According to DFT-r2SCAN, RbAg(NO3)2 (C2) has a magnetization M of 0.0 Bohr magnetons per atom.
At the DFT-r2SCAN level, monoclinic Mn$_{2}$FeSn$_{2}$ intermetallic (C2/m) shows a magnetization M of 1.9 Bohr magnetons per atom.
At the DFT-r2SCAN level, hexagonal Ba$_{3}$HfTi$_{2}$O$_{9}$ (barium hafnium titanium oxide) (P6$_{3}$/mmc) shows a magnetization M of 0.0 Bohr magnetons per atom.
According to DFT-r2SCAN, tetragonal Zr$_{2}$Cs$_{5}$Br$_{2}$F$_{11}$ (I4/mmm) has a magnetization M of 0.0 Bohr magnetons per atom.
According to DFT-PBE, Cs2NaBiCl6 (Fm-3m) has a magnetization M of 0.0 Bohr magnetons per atom.
According to DFT-r2SCAN, Li3Sc(BO3)2 (P21/c) has a magnetization M of 0.0 Bohr magnetons per atom.
According to DFT-r2SCAN, NaCaSbO4 (P2/c) has a magnetization M of 0.0 Bohr magnetons per atom.
According to DFT-r2SCAN, cubic LuMg$_{3}$ intermetallic (Pm$\bar{3}$m) has a magnetization M of 0.0 Bohr magnetons per atom.
According to DFT-r2SCAN, LaTaN3 (Pmmm) has a magnetization M of 0.0 Bohr magnetons per atom.
According to r2SCAN+U, monoclinic NiReO$_{4}$ (nickel rhenium oxide) (P2$_{1}$/c) (remark: the magnetic order is undecided) has a magnetization M of 0.2 Bohr magnetons per atom.
At the r2SCAN+rVV10 level, orthorhombic TlMn$_{2}$Cr$_{2}$O$_{8}$ (thallium manganese chromium oxide) (Cmcm) (remark: the magnetic order is undecided) shows a magnetization M of 0.8 Bohr magnetons per atom.
At the r2SCAN+U level, rhombohedral LiVRe$_{2}$O$_{6}$ (lithium vanadium rhenium oxide) (R3) shows a magnetization M of 0.2 Bohr magnetons per atom.
At the r2SCAN+rVV10 level, monoclinic SI$_{2}$O$_{6}$ (C2/c) shows a magnetization M of 0.0 Bohr magnetons per atom.
According to DFT-PBE, TaBO4 (I41/a) has a magnetization M of 0.0 Bohr magnetons per atom.
At the r2SCAN+rVV10 level, orthorhombic BaAg$_{2}$GeSe$_{4}$ (I222) shows a magnetization M of 0.0 Bohr magnetons per atom.
At the r2SCAN+rVV10 level, triclinic Eu$_{2}$PO$_{3}$N (P$\bar{1}$) shows a magnetization M of 2.0 Bohr magnetons per atom.
According to DFT-r2SCAN, hexagonal BaPd$_{3}$H$_{6}$ (barium palladium hydride) (P6/mmm) has a magnetization M of 0.0 Bohr magnetons per atom.
According to r2SCAN+U, rhombohedral NiScO$_{3}$ (nickel scandium oxide) (R3) has a magnetization M of 0.2 Bohr magnetons per atom.
At the DFT-HSE06 level, hexagonal CaAl$_{2}$P$_{2}$ (calcium aluminum phosphide) (P6$_{3}$/mmc) shows a magnetization M of 0.0 Bohr magnetons per atom.
According to DFT-r2SCAN, orthorhombic ThMnAl intermetallic (Imma) has a magnetization M of 0.0 Bohr magnetons per atom.
According to r2SCAN+rVV10, orthorhombic Hf$_{2}$Zr$_{3}$SnSb$_{3}$ (hafnium zirconium tin antimonide) (Cmcm) has a magnetization M of 0.0 Bohr magnetons per atom.
According to r2SCAN0, tetragonal NaBF$_{4}$ (I4$_{1}$/a) has a magnetization M of 0.0 Bohr magnetons per atom.
According to r2SCAN+U, tetragonal Ba$_{3}$W$_{2}$Mo$_{2}$O$_{12}$ (barium tungsten molybdenum oxide) (P$\bar{4}$m2) has a magnetization M of 0.0 Bohr magnetons per atom.
According to r2SCAN+rVV10, tetragonal Cs$_{2}$SrTa$_{2}$O$_{7}$ (cesium strontium tantalum oxide) (I4/mmm) has a magnetization M of 0.0 Bohr magnetons per atom.
According to DFT-r2SCAN, tetragonal TaWN (tantalum tungsten nitride) (P4/nmm) has a magnetization M of 0.0 Bohr magnetons per atom.
According to DFT-r2SCAN, Co4NiPt (P21/m) has a magnetization M of 1.4 Bohr magnetons per atom.
According to DFT-PBE, LiBeF3 (C2221) has a magnetization M of 0.0 Bohr magnetons per atom.
According to DFT-r2SCAN, orthorhombic VPdSi (vanadium palladium silicide) (Pnma) has a magnetization M of 0.0 Bohr magnetons per atom.
According to DFT-r2SCAN, hexagonal WNi$_{3}$ intermetallic (P6$_{3}$/mmc) has a magnetization M of 0.0 Bohr magnetons per atom.
At the r2SCAN+U level, dittmarite-type KMnPO$_{4}$·H$_{2}$O shows a magnetization M of 0.0 Bohr magnetons per atom.
At the DFT-HSE06 level, monoclinic Ba$_{6}$Ho$_{3}$AlO$_{12}$ (barium holmium aluminum oxide) (P2/c) (remark: 4f moments left out) shows a magnetization M of 0.0 Bohr magnetons per atom.
At the DFT-r2SCAN level, orthorhombic Fe$_{5}$Se$_{6}$ (iron selenide) (Pmm2) shows a magnetization M of 0.0 Bohr magnetons per atom.